Simulation summary

aqueous cleavage of the Si-C bond of Si(OH)3-C≡CH (a cluster model of a low-k film, as made or after a plasma) by HF, explicit solvation by 3 further H2O, 1 mol dm⁻³ etchant, by an associative mechanism by ωB97M-V/C-PCM//B3LYP-D4 (remark: this method missed its lab check; the change with temperature is unreliable) → log10 of the pseudo-first-order Eyring rate constant per bond in s⁻¹ at 80 °C and 1 mol/L etchant -2.7
Cr(CO)₆ adsorbed on single-layer MoS₂ without a substrate, undissociated, 0.72 molecules/nm² by HSE06-D3//r2SCAN+rVV10 (remark: not checked against measurements) → adsorption energy, defined as E(adsorbate/surface) − E(surface) − E(free adsorbate) -0.54 eV
amorphous In-Ga-Zn oxide (In:Ga:Zn = 1:1:4), O atom (bonded to 2 Ga and 1 Zn at 1.85 to 2.01 Å), defect-free, quenched sample 1 by r²SCAN (remark: such values missed their lab check; a learned potential made the glass) → ¹⁷O quadrupole coupling C_Q (eQV_zz/h) 4.25 MHz, ηQ 0.80
aqueous conversion of [Ce(HO2)2(OH)(H2O)4] (roughly square antiprismatic, doublet, ligand bound by 2 O and 1 OH, protonated at O and coordinated O) to [Ce(HO2)2(OH)(H2O)] (trigonal prismatic, doublet, ligand bound by 2 O and 2 OH, protonated at coordinated O ×2), balanced by liquid water; ligand, in any protonation state: peroxide by PBE0-D3(BJ)/SMD//B3LYP-D4 with no outer waters (remark: not checked against measurements) → change in standard Gibbs free energy at 25 °C -22.9 kJ/mol
a-SiN:H with 20 at.% H (Si₄₄N₆₂H₂₆ model), reaction Si-H + CH3OH → Si-OCH3 + H2 of one molecule with one Si-H bond, for a single site chosen for its low-energy product, bond length 1.49 Å, the Si under attack bound to 1 H and 3 N and the departing H to 1 Si by r2SCAN+rVV10 (remark: the glass is a bond-switching model) → ZPE correction to the energy of the unreacted molecule next to the bond (relative to the free gas and bare glass) 0.04 eV, ZPE correction to the barrier measured from the separated reactants (free gas and empty glass) -0.04 eV, ΔE_ZPE for the reaction of the free gas with the empty glass, with the by-product removed to the gas phase -0.19 eV
amorphous SiO₂ film surface with an areal OH density of 4.1/nm², reaction O-[C4H12NSi]* + MoCp2H2 → O-MoH(C5H5)2* + [C4H12NSi]H (MoCp2H2 = bis(cyclopentadienyl)dihydridomolybdenum) at a full inhibitor layer of bis(dimethylamino)dimethylsilane (bound by SiMe2(NMe2)2 + H* → SiC4H12N* + C2H7N; 2.1 per nm²), less one molecule per cell,, 1.45 nm² slab cell, gas phase at 10 Pa by transition-state theory on r2SCAN+rVV10 (remark: not checked against measurements; an unconfirmed saddle; one patch of a glass that a learned potential made; the reference layer relaxed to a lower form; the slab has a lower form; with estimated vibrations) → log10 of the pre-exponential factor for the reaction from the adsorbed state in s⁻¹ at 250 °C 12.7, log10 k_fwd (k_fwd in s⁻¹, adsorbed reactant) at 250 °C -15.9
the reaction Ir(chd)* → Ir* + chd* on Ir(211), chd: 1,3-cyclohexadiene by r2SCAN+rVV10//rev-vdW-DF2 (remark: the same calculation in rev-vdW-DF2 missed its lab check; the barrier may be far too high, as the path may not begin at the reactant's lowest pose; DFT didn't follow the whole path) → energy barrier for the surface reaction from the adsorbed initial state 0.96 eV
wurtzite AlN, carbon-on-aluminum substitution, charge 0, spin 1/2, about Cs symmetry, nucleus: C with 3 N at 1.48 to 1.49 Å, part of the defect and with the most spin by DD-PBE0 on HSE06 geometries → isotropic ¹³C hyperfine coupling constant 120 MHz, anisotropic ¹³C HFC A_aniso (A∥ = A_iso + 2A_aniso) 75.2 MHz, spin-up minus spin-down electron count in the atom's Voronoi cell 0.638 electrons
amorphous Ga-Zn mixed oxide with a molar Ga-to-Zn ratio of 1:1, Zn atom (neighbours O at 1.94, 1.98, 2.06 and 2.10 Å; nearest metal Zn at 2.60 Å; 4.74 Å from the defect) at an O vacancy (charge +1; the missing O was bonded to 1 Ga and 2 Zn; nearest metals Ga at 1.8 Å, Zn at 2.1 Å, Zn at 2.2 Å, Ga at 2.9 Å and Ga at 3.3 Å) by HSE06 on r2SCAN geometries (remark: a learned potential made the glass; this form is never the stable one in HSE06) → s contribution to the local spin moment in the PAW sphere 0.002 electrons, p-orbital spin population in the atom's PAW sphere 0.001 electrons, d-projected spin population within the atomic PAW sphere 0.001 electrons
reduced-density amorphous InGaZnO₄ (ρ = 5.24 g cm⁻³), Ga atom (bonded to 4 O at 1.81 to 1.89 Å) (the 2nd highest in coupling of 3 such), non-defective cell, melt-quench realization 1 by r²SCAN (remark: such values missed their lab check; a learned potential made the glass) → gallium-71 quadrupolar coupling C_Q 14.0 MHz, ηQ 0.82
lone Sc atom on free-standing graphene with a 4-vacancy cluster comprising one C site and its three adjacent sites by HSE06+rVV10 on r2SCAN+rVV10 geometries (remark: the same calculation in r2SCAN+rVV10 missed its lab check) → Eb at the lowest-energy site, relative to the free atom (positive = bound) 5.34 eV, ETS − E_free atom for penetration through the sheet -4.26 eV, energy at the most stable site relative to an adatom on the pristine sheet -4.14 eV, energy at the through-sheet saddle point with respect to an adatom on the defect-free sheet -3.06 eV
ZrO₂(1̄11) (monoclinic, fluorinated surface, 18.0 F/nm²), reaction ZrCl2* + F* + HCl(g) → ZrCl3* + HF(g) at a top Zr atom (originally bonded to already come out onto the surface, 6.4 Å from its site, and has 6 F), 1.33 nm² supercell with the surface rebuilt by r2SCAN+rVV10 (remark: not checked against measurements; the surface has many rebuilt forms, and lower ones may exist; the surface is metastable, as it has a lower form) → reaction energy for uptake of the ligand 0.25 eV